First-principles data

## IGZO (P2/m), Ir dopant on a Ga site (Ir$_{Ga}$), no cation disorder, lowest-energy defect geometry at each charge
DD-r2SCAN results
remark: not checked against measurements
(+/0) defect level above the top of the valence band: 2.64 eV
pressure coefficient of ε(+1/0) − E$_{V}$: -5 meV/GPa
pressure coefficient of E$_{C}$ − ε(+1/0): 28 meV/GPa

## β-silicon nitride (P6$_{3}$/m), C dopant on a N site next to a N vacancy defect (C$_{N}$–Vac$_{N}$), most stable configuration of each charge state
HSE06 results
remark: not checked against measurements
(2+/0) defect level above the top of the valence band: 1.10 eV
pressure coefficient of ε(+2/0) − E$_{V}$: -26 meV/GPa
pressure coefficient of E$_{C}$ − ε(+2/0): 40 meV/GPa

## bixbyite indium oxide, Li dopant on an In site (Li$_{In}$), 24d site, 6-fold O coordination, mean distance 2.19 Å
HSE06 results
remark: the host's gap may be too narrow
(0/2−) defect level above the top of the valence band: 1.71 eV
(0/2−) defect level below the bottom of the conduction band: 0.89 eV

## silicon, interstitial Tc atom (Tc$_{i}$), most stable configuration of each charge state
HSE06 results
(0/−) defect level above the top of the valence band: 0.97 eV
pressure coefficient of ε(0/-1) − E$_{V}$: -8 meV/GPa
pressure coefficient of E$_{C}$ − ε(0/-1): -10 meV/GPa

## monoclinic hafnium oxide (P2$_{1}$/c), Sc dopant on a Hf site next to an interstitial H atom (Sc$_{Hf}$–H$_{i}$), spin-polarized, total moment 1 μB at charge state -1 and 0 μB at charge state -2
DD-r2SCAN results
remark: one charge is never the lowest (negative U); the pair isn't bound at some charges
(−/2−) defect level above the top of the valence band: 3.45 eV
(−/2−) defect level below the bottom of the conduction band: 3.13 eV

## yttrium aluminum nitride YAl$_{3}$N$_{4}$ (Cm), B dopant on an Al site (B$_{Al}$), alloy with ordered site occupancy, 2a crystallographic site with 4 adjacent nitrogen atoms, 1.92 Å away on average
DD-RSH-CAM results
remark: the carriers may be the host's own; a charge may not be stable
(4+/3+) defect level above the top of the valence band: 0.61 eV
(4+/3+) defect level below the bottom of the conduction band: 3.66 eV

## amorphous Al$_{3}$O$_{3}$N with one added Ru atom, lowest-energy site per supercell, averaged over supercells
r2SCAN results
remark: not checked against measurements; a learned potential made the glass
(4+/3+) defect level above the top of the valence band: 0.07 eV
(3+/2+) defect level above the top of the valence band: 0.81 eV
(2+/+) defect level above the top of the valence band: 1.68 eV
(+/0) defect level above the top of the valence band: 2.39 eV
(0/−) defect level above the top of the valence band: 3.07 eV

## interstitial Mo inside the layer in free-standing monolayer MoSSe (Janus 2H)
r2SCAN+rVV10 results
remark: the same atoms are lower as another defect; such values missed their lab check
(0/−) defect level above the top of the valence band: 1.77 eV
(0/−) defect level below the bottom of the conduction band: -0.10 eV
position of the 0/-1 defect transition level relative to E$_{vac}$: -4.11 eV
(−/2−) defect level above the top of the valence band: 2.16 eV
(−/2−) defect level below the bottom of the conduction band: -0.49 eV
position of the -1/-2 defect transition level relative to E$_{vac}$: -3.72 eV

## rutile tin dioxide (P4$_{2}$/mnm), Cu dopant on a Sn site (Cu$_{Sn}$), most stable configuration of each charge state
r2SCAN results
remark: the spin is unsure; not checked against measurements
(0/−) defect level above the top of the valence band: 0.19 eV
pressure coefficient of ε(0/-1) − E$_{V}$: 2 meV/GPa
pressure coefficient of E$_{C}$ − ε(0/-1): 52 meV/GPa

## rutile TiO2 (P42/mnm), Pb on Ti's site
G0W0@r2SCAN + r2SCAN relaxation energies results
remark: spin-orbit coupling matters here, and is left out; the host's gap is unsure; the carriers probably lie mostly on the host's atoms; not converged with the cell's size; not checked against measurements
(0/2−) defect level above the top of the valence band: 2.49 eV

## Bi_S point defect in suspended monolayer 2H-WS$_{2}$
rev-vdW-DF2 results
remark: such values missed their lab check
(+/0) defect level above the top of the valence band: -0.15 eV
(+/0) defect level below the bottom of the conduction band: 2.02 eV
position of the +1/0 defect transition level relative to E$_{vac}$: -6.08 eV
(0/−) defect level above the top of the valence band: 0.84 eV
(0/−) defect level below the bottom of the conduction band: 1.03 eV
position of the 0/-1 defect transition level relative to E$_{vac}$: -5.09 eV

## sapphire (alumina), interstitial Ir atom (Ir$_{i}$), spin-polarized, total moment 1 μB at charge state +2 and 0 μB at charge state +1
r2SCAN results
remark: this method missed its lab check
(2+/+) defect level above the top of the valence band: 3.78 eV
(2+/+) defect level below the bottom of the conduction band: 3.37 eV

## B4C (Cm), interstitial Ni
G0W0@r2SCAN + r2SCAN relaxation energies results
remark: a lower state may be missing; less sure for a partly filled d or f shell; the host's gap may be too narrow; not converged with the cell's size; not checked against measurements
(+/0) defect level above the top of the valence band: 1.13 eV

## H-adatom-decorated Pt_Mo in isolated 1L 2H-MoS$_{2}$
rev-vdW-DF2 results
remark: such values missed their lab check
(0/−) defect level above the top of the valence band: 1.30 eV
(0/−) defect level below the bottom of the conduction band: 0.43 eV
position of the 0/-1 defect transition level relative to E$_{vac}$: -4.86 eV

## β-Ga2O3 (C2/m), Bi on Ga's site, in its lowest form at each charge
HSE06 results
remark: not checked against measurements
(2+/+) defect level above the top of the valence band: 2.01 eV
pressure coefficient of ε(+2/+1) − E$_{V}$: 19 meV/GPa
pressure coefficient of E$_{C}$ − ε(+2/+1): 27 meV/GPa

## monoclinic As2Se3 (P21/c), F on Se's site, on the 4e site with 2 As neighbours at a mean 2.41 Å
DD-RSH-CAM results
remark: a charge may not be stable; this method missed its lab check
(+/0) defect level above the top of the valence band: 1.05 eV
(+/0) defect level below the bottom of the conduction band: 1.14 eV
(0/−) defect level above the top of the valence band: 1.28 eV
(0/−) defect level below the bottom of the conduction band: 0.91 eV

## baddeleyite (zirconia), Nb dopant on a Zr site (Nb$_{Zr}$), most stable configuration of each charge state
HSE06 results
remark: not checked against measurements
(0/−) defect level above the top of the valence band: 4.48 eV
pressure coefficient of ε(0/-1) − E$_{V}$: 18 meV/GPa
pressure coefficient of E$_{C}$ − ε(0/-1): -21 meV/GPa

## vacancy of Sn beside a vacancy of S in free-standing monolayer 1T-SnS2
r2SCAN+rVV10 results
remark: one charge is never the lowest in HSE06 (negative U); an unsure charge correction; such values missed their lab check
(−/2−) defect level above the top of the valence band: 2.04 eV
(−/2−) defect level below the bottom of the conduction band: -0.09 eV
position of the -1/-2 defect transition level relative to E$_{vac}$: -5.07 eV

## zinc-blende GeSi (F-43m), Re on Si's site
DD-RSH-CAM results
remark: spin-orbit coupling matters here, and is left out; less sure for a partly filled d or f shell; a charge may not be stable
(+/0) defect level above the top of the valence band: 0.10 eV
(+/0) defect level below the bottom of the conduction band: 0.91 eV

## α-quartz SiO2 (P3221), interstitial N, net spin 0 μB at charge +1 and 1 μB at charge 0
HISS results
remark: this method missed its lab check
(+/0) defect level above the top of the valence band: 2.87 eV
(+/0) defect level below the bottom of the conduction band: 6.10 eV

## 4H-silicon carbide, H dopant on a C site (H$_{C}$), site 2a, first coordination shell 4 × Si, average site–Si distance 1.89 Å
r2SCAN with HSE06 band edges results
remark: the host's gap may be too narrow
(+/0) defect level above the top of the valence band: 2.02 eV
(+/0) defect level below the bottom of the conduction band: 1.12 eV
(0/−) defect level above the top of the valence band: 2.74 eV
(0/−) defect level below the bottom of the conduction band: 0.40 eV

## hexagonal lanthanum oxide (P$\bar{3}$m1), Bi dopant on a La site (Bi$_{La}$), most stable configuration of each charge state
DD-r2SCAN results
remark: not checked against measurements
(2+/0) defect level above the top of the valence band: 1.78 eV
pressure coefficient of ε(+2/0) − E$_{V}$: -12 meV/GPa
pressure coefficient of E$_{C}$ − ε(+2/0): 15 meV/GPa

## hexagonal germanium dioxide, As dopant on an O site (As$_{O}$)
DD-RSH-CAM results
remark: the host's gap may be too wide; this method missed its lab check
(4+/3+) defect level above the top of the valence band: 3.29 eV
(4+/3+) defect level below the bottom of the conduction band: 5.38 eV
(3+/+) defect level above the top of the valence band: 4.01 eV
(3+/+) defect level below the bottom of the conduction band: 4.66 eV
(+/0) defect level above the top of the valence band: 4.50 eV
(+/0) defect level below the bottom of the conduction band: 4.16 eV

## one additional Cu atom in a densified amorphous SiO$_{2}$ network, lowest-energy site per supercell, averaged over supercells
r2SCAN+rVV10 on r2SCAN geometries results
remark: not checked against measurements; the glass is a bond-switching model
(2+/+) defect level above the top of the valence band: 0.57 eV
(+/−) defect level above the top of the valence band: 4.16 eV

## C (Fd-3m), Ga on C's site, net spin 1 μB at charge 0 and 0 μB at charge -1
HSE06 results
(0/−) defect level above the top of the valence band: 1.00 eV
(0/−) defect level below the bottom of the conduction band: 4.29 eV

## BN (F-43m), Mn on B's site, in its lowest form at each charge
HSE06 results
remark: the spin is unsure; not checked against measurements
(+/0) defect level above the top of the valence band: 1.78 eV
pressure coefficient of ε(+1/0) − E$_{V}$: 12 meV/GPa
pressure coefficient of E$_{C}$ − ε(+1/0): -9 meV/GPa

## ordered Hf$_{0.5}$Zr$_{0.5}$O$_{2}$ (Pc), Al dopant on a Zr site next to a C dopant on an O site (Al$_{Zr}$–C$_{O}$), atomically ordered alloy, global-minimum geometry for each charge state q
HSE06 results
remark: not checked against measurements
(3+/0) defect level above the top of the valence band: 3.40 eV
pressure coefficient of ε(+3/0) − E$_{V}$: 0 meV/GPa
pressure coefficient of E$_{C}$ − ε(+3/0): 11 meV/GPa

## ordered InAs$_{0.25}$P$_{0.75}$ (P$\bar{4}$3m), Se dopant on a P site (Se$_{P}$), ordered alloy
r2SCAN+rVV10 with HSE06 band edges + a hydrogenic model with r2SCAN's band mass results
remark: this method missed its lab check
(+/0) defect level above the top of the valence band: 1.14 eV
(+/0) defect level below the bottom of the conduction band: 0.01 eV

## wurtzite ZnO (P63mc), Bi on Zn's site, in its lowest form at each charge
DD-r2SCAN results
remark: not checked against measurements
(2+/+) defect level above the top of the valence band: 0.77 eV
pressure coefficient of ε(+2/+1) − E$_{V}$: -14 meV/GPa
pressure coefficient of E$_{C}$ − ε(+2/+1): 29 meV/GPa

## zinc-blende ZnSe (F-43m), interstitial Co
DD-RSH-CAM results
remark: a lower state may be missing; less sure for a partly filled d or f shell; this method missed its lab check
(2+/+) defect level above the top of the valence band: 1.66 eV
(2+/+) defect level below the bottom of the conduction band: 1.42 eV

## free-standing 1T-HfS$_{2}$ monolayer with an C interstitial inside the layer
r2SCAN+rVV10 results
remark: the same atoms are lower as another defect; such values missed their lab check
(2+/0) defect level above the top of the valence band: 0.46 eV
(2+/0) defect level below the bottom of the conduction band: 1.16 eV
position of the +2/0 defect transition level relative to E$_{vac}$: -6.25 eV

## wurtzite BeO (P63mc), F on O's site
G0W0@r2SCAN + r2SCAN relaxation energies results
remark: the carriers may be the host's own; the host's gap may be too narrow; the carriers probably lie mostly on the host's atoms; not converged with the cell's size; not checked against measurements
(+/−) defect level above the top of the valence band: 8.88 eV